DFT results

When Al1 Ga2 N4 Sc1 (P4̄2m, tetragonal) (external pressure of 12 GPa) is calculated with GGA-PBEsol, the lowest optical phonon at the zone centre (negative if imaginary) is 180.5 cm⁻¹ and the mean electronic relative permittivity is 5.869. When S1 Se1 Zn2 (R3m, rhombohedral) (uniaxially strained by +1.6% along [0001], zero transverse strain) is calculated with GGA-PBEsol, the lowest optical phonon at the zone centre (negative if imaginary) is 62.31 cm⁻¹ and the mean electronic relative permittivity is 6.764. We ran MACE-MPA-0 (machine-learned potential) on Co9 Mo1 Ta1 Ti1 (P4mm, tetragonal) and found that its lowest optical phonon at the zone centre (negative if imaginary) is 96.45 cm⁻¹. When α-NiS (P6₃/mmc, hexagonal) (under biaxial strain of +1.2% in the (0001) plane) is calculated with r²SCAN, the lowest optical phonon at the zone centre (negative if imaginary) is 90.99 cm⁻¹. We ran PET-OMat-S+D3(BJ) (machine-learned potential) on Ga2TeSe (R3m) and found that its lowest optical phonon at the zone centre (negative if imaginary) is 44.59 cm⁻¹. We ran PET-OMAD-S (machine-learned potential) on Hf2 S6 Sr1 W2 (P4/mmm, tetragonal) and found that its lowest optical phonon at the zone centre (negative if imaginary) is -78.05 cm⁻¹. When Ni1 Pd1 Si4 Ti2 (Pm, monoclinic) is calculated with GGA-PBEsol, the lowest optical phonon at the zone centre (negative if imaginary) is 96.32 cm⁻¹. When Hg4TeSe3 (P-43m) is calculated with PET-OMat-S (machine-learned potential), the lowest optical phonon at the zone centre (negative if imaginary) is 19.61 cm⁻¹. When fluorite-type CoSi₂ (Fm3̄m, cubic) (under biaxial strain of -1% in the (111) plane) is calculated with GGA-PBEsol, the lowest optical phonon at the zone centre (negative if imaginary) is 344.2 cm⁻¹. We ran Tersoff (force field) on Ge1 Si3 (R3m, rhombohedral) (under biaxial strain of +1.5% in the (0001) plane, other dimensions fixed) and found that its lowest optical phonon at the zone centre (negative if imaginary) is 142.0 cm⁻¹. We ran SevenNet-l3i5 (machine-learned potential) on WC-type MoP (under biaxial strain of -1% in the (101̄0) plane) and found that its lowest optical phonon at the zone centre (negative if imaginary) is 343.0 cm⁻¹. We ran GGA-PBEsol on N1 Sc3 Sn1 (Pm3̄m, cubic) and found that its lowest optical phonon at the zone centre (negative if imaginary) is 152.7 cm⁻¹.